First-principles data

compound; case; theory; remark; net molecular charge (Bader) [e]; molecular bond distance d_mol [angstrom]; maximum host-atom displacement [angstrom]; strain energy E_strain of the host glass [eV]
amorphous organosilicate dielectric (SiCOH) averaging 0.33 methyl groups per silicon atom (simulated as Si₃₀C₁₀O₅₅H₃₀); one H2 molecule, at one cell's bottleneck, in a ring of 11 Si and 11 O atoms, centred 1.76 Å from the nearest atom of the undisturbed glass, closest contact H to H 2.01 Å, at the transition state; r2SCAN+rVV10; the glass is a bond-switching model; -0.01; 0.739; 0.41; 0.13